Formula; Symmetry; Case; Functional; Remark; Result
cubic diamond (carbon); -; substitutional Rh, total spin moment of 0 μB in the +1 charge state and 1 μB in the 0 charge state; DD-r2SCAN; -; "transition level above valence band (+1/0) 3.01 eV; transition level below conduction band (+1/0) 2.58 eV"
4H-carborundum; P63mc, #186; Cl-for-C substitution complexed with a P-for-Si substitution, 4H polytype, charge +1, spin 1/2, on the hexagonal site of C and the hexagonal site of Si, about Cs symmetry, nucleus: Si with 3 C at 1.83 Å and 1 Cl at 2.46 Å, with the most spin; r2SCAN on HSE06 geometries; the isotropic part lacks core polarization; "isotropic ²⁹Si hyperfine coupling a -117 MHz; axial ²⁹Si hyperfine coupling b (A∥ = a + 2b) -42.5 MHz"